Simulation summary

formula & system & functional & remark & result \\
\hline
unsupported 8-cation-layer (011) slab cleaved from ferroelectric o-ZrO$_{2}$ (Pca21) & c-axis polarization, per 38 Å² cell: 2 extra OH⁻ on the positive side, 2 extra H⁺ on the negative side & HSE06 on r2SCAN+rVV10 geometries & not checked against measurements; includes the effect of the field from its faces' net charge & excess energy per surface area (mean of both faces, relative to the crystal and free H2O at 0 K) 0.995 J/m²; energy relative to the bulk monoclinic (P21/c) phase and free H2O at 0 K 356.5 meV per cation \\
slab model of the tetragonal HfO$_{2}$ (112) surface (P42/nmc, free-standing, 10 cation layers) & hkl relative to a 3.6 Å × 3.6 Å × 5.2 Å cell, unpassivated & LDA on r2SCAN+rVV10 geometries & not checked against measurements; the film left that phase as it relaxed, and what it became depends on the search & excess energy per surface area (mean of both faces, relative to the crystal) 1.579 J/m²; energy relative to the bulk monoclinic (P21/c) phase 473.0 meV per cation; magnitude of the difference between its faces' vacuum levels 0.01 eV \\
a free-standing (001) film of 6 cation layers cut from polar orthorhombic (Pca21) Hf0.5Zr0.5O2 & polar axis c, Hf and Zr in alternate planes, with 2 HF taken up on each face per 26 Å² cell, faces named by its polarization as cut & one-shot HSE06 on r2SCAN+rVV10 orbitals and geometries & not checked against measurements; the film left that phase as it relaxed, and what it became depends on the search & excess energy per surface area (mean of both faces, relative to the crystal and free HF at 0 K) -1.086 J/m²; energy relative to the bulk monoclinic (P21/c) phase and free HF at 0 K -231.9 meV per cation \\
substrate-free film of 6 cation layers cut parallel to (0001) from a wurtzite-type AlN crystal (P63mc) & 4 each of F⁻ and H⁺ adsorbed on the positive and negative surfaces, respectively, per 2×2 cell of 33 Å² & LDA on r2SCAN+rVV10 geometries & not checked against measurements; unsure, as the film's gap is nearly or fully closed in r2SCAN+rVV10; includes the effect of the field from its faces' net charge & excess energy per surface area (mean of both faces, relative to the crystal and free HF at 0 K) -0.059 J/m²; energy relative to the bulk wurtzite (P63mc) phase and free HF at 0 K -10.2 meV per cation; energy change from the bare film (per pair of charges put on the faces, taking up HF, negative if favorable) -3.921 eV \\